DFT results

PBEsol predicts that L12 Fe3Ga (Pm-3m) (+3% strain along [001], no Poisson relaxation) has a mean distance to the closest neighbouring atom of 2.548 Å, a distance from gallium to the closest atom in its first coordination shell of 2.548 Å and a maximum distance from Ga to its first-shell neighbors of 2.586 Å.
SevenNet-l3i5 (machine-learned potential) predicts that ordered Zr0.25Ti0.75O2 (P1) ((001) in-plane biaxial strain of +0.5%) has a V/N of 12.6 A^3/atom.